DFT results

r2SCAN+rVV10 gives the (110) surface of RuPt2Ni2Al5 [P4mm] (6.4 Å film) a surface energy γ of 1.8 J m⁻².
PBEsol predicts that ZrCoCu2 [Fmmm] has a DOS near EF (about ±0.4 eV) of 0.351 states/eV per atom, a Hill shear modulus of 53.75 GPa, a Hill-averaged Young's modulus of 145.8 GPa, a Poisson's ratio νH in the Hill approximation of 0.356, a longitudinal wave speed cL in a polycrystal of 5.252 km/s and a speed of sound (shear waves, polycrystal) of 2.484 km/s.
LDA predicts that a freestanding sheet of NbSe₂Cl₂ [P1̄, No. 2] (2 layers) has an ionization potential (IP) of 5.4 eV.
HSE06 predicts that RbSbO₂ [C2/c, No. 15] has a shortest interatomic distance d_min of 1.961 Å.
HSE06 predicts that the (10-10) surface of TaWCo4 [P63mc] (12.1 Å film) (remark: doubtful: it includes the strain energy of another functional's geometry) has a surface energy γ of 3.1 J m⁻².
SOGGA predicts that Fe₂Zr₃Si₄ [C2/m, No. 12] has a DOS near EF (about ±0.4 eV) of 0.566 states/eV per atom.
rVV10 predicts that Bi₃S₄ [R3̄m, No. 166] has a calculated energy band gap of 0.0 eV.
HSE12s gives the point defect Sn_{In} in LaCuIn [P31m, No. 157] (1 in 9) a DOS near EF (about ±0.4 eV) of 0.561 states/eV per atom.
r2SCAN predicts that Ti substituting for Sc (8-fold site) in Sc4Pt3Ag [R-3m] (1 in 16) has a DOS near EF (about ±0.4 eV) of 0.652 states/eV per atom.
LDA predicts that a (010) slab of TiCoNi₂Al₂ (about 12 Å thick (on the ordered crystal's own axes), with Ge for the outermost Al) has a DOS near EF (about ±0.2 eV) of 0.666 states/eV per atom.
r2SCAN predicts that the point defect Rh_{Si} in pentaniobium trisilicide [P6₃/mcm, No. 193] (1 in 12) has a DOS near EF (about ±0.4 eV) of 0.647 states/eV per atom.
MACE-MPA-0 (machine-learned potential) gives Mn₅Ir (101̄0) [P6̄2m, No. 189] (3.8 Å film) (remark: doubtful) a surface energy γ of 2.2 J m⁻².
r2SCAN+D3(BJ)-ATM predicts that a neutral H interstitial in In4PAs3 [Pm] (32-atom cell, from the pure elements) (remark: doubtful) has a defect formation energy of 1.5 eV.
PBEsol predicts that the (001) surface of HfNb2Sb [Cmcm] (7.1 Å film) has a DOS near EF (about ±0.2 eV) of 0.961 states/eV per atom.
HSE06 gives TiNiSb (110) [F4̄3m, No. 216] (10.4 Å film) a calculated energy band gap of 0.0 eV.
optB88-vdW predicts that the neutral point defect Si_{Sn} (next to 1 Ge, 1 Si and 2 Sn) in Sn₅Ge₄Si₃ [Cm, No. 8] (36-atom cell) has a DOS near EF (about ±0.4 eV) of 0.128 states/eV per atom.